Calculated properties

SrGaAl2As in P3m1, (11-20) surface, 4.2 Å thick film
functional: r²SCAN
E_vac − E_CBM: 3.12 eV

Si, Li_i×, supercell of 54 atoms
functional: revPBE
computed largest E_g near the Fermi energy: 0.657 eV
computed highest occupied to lowest unoccupied eigenvalue gap: 0.000 eV
experiment: undoped Si (cubic, Fd-3m): band gap 1.11 eV

YAl2N3 in Cmc21, Zn_Al, doped with 8.33% zinc
functional: GGA-PBEsol
remark: doubtful: the moment doesn't fit the electron count, so bands are partly filled on this k-mesh
net spin magnetic moment per cell: 0.746 Bohr magnetons
largest local magnetic moment (spin contribution): 0.105 Bohr magnetons

rocksalt AgCl in Fm-3m, (001) surface, 5.4 Å thick film
functional: PBE0@PBE
computed band gap: 3.62 eV
experiment: bulk AgCl (Fm-3m): band gap 3.2 eV (298 K)

HfTiSi2 in Pmc21, V_Ti× (site 1 of 2), supercell of 32 atoms
functional: LDA
near-Fermi-level density of states (DOS, window half-width ≈ 0.4 eV): 0.421 states/eV per atom

9R-ZnS, (11-20) surface, 7.7 Å thick film
functional: RPBE+U
E_vac − E_CBM: 3.33 eV
experiment: ZnS (phase not stated): electron affinity 3.9 eV (300 K)

CdO in Fm-3m, (001) surface, 20.9 Å thick film
functional: PW91
remark: doubtful
electron work function: 4.85 eV

orthorhombic InS in Pnnm, (010) surface, 21.3 Å film
functional: r2SCAN+rVV10
electron work function: 4.41 eV

SrCa2MgPb2 in Pmn21, (100) surface, 10.2 Å thick film
functional: GGA-PBE
surface energy γ: 0.55 J/m²

willemite-II Si3N4, C_N, sublattice concentration 1/16
functional: mBJ
computed highest occupied to lowest unoccupied eigenvalue gap: 2.485 eV

MnP-type NiSi in Pnma
functional: GGA-PBEsol
remark: doubtful: it includes the strain energy of another functional's geometry
formation energy: -0.59 eV atom⁻¹
experiment: formation enthalpy -85.3 kJ/mol (298 K)

CoFe in P-6m2, (11-20) surface, 3.6 Å thick film
functional: GGA-PBEsol
mean nearest-neighbor separation: 2.355 Å
film thickness (nucleus to nucleus): 2.520 Å
shortest interatomic distance d_min: 2.343 Å